Simulation summary

HfSn$_2$SiO$_8$ (Cmm2) (uniaxial [010] strain of -2.25%, laterally clamped) was studied in LDA, where its m$_e$* equals 0.33 m_e.

Mg3CdZn4O8 (Pm) was studied in GGA-PBEsol (remark: doubtful: the differences between the cells may be largely numerical noise or rounding), where its m$_e$* equals 0.21 m_e.

Within GGA-PBE, In$_2$AlGaO$_6$ (R3) is found to have a m$_e$* of 0.22 m_e.

Within GFN1-xTB (tight binding), GeSi$_4$C$_5$ (I$\bar{4}$m2) (+2.4% biaxial strain parallel to (001), zero out-of-plane strain) is found to have a m$_e$* of 0.43 m_e.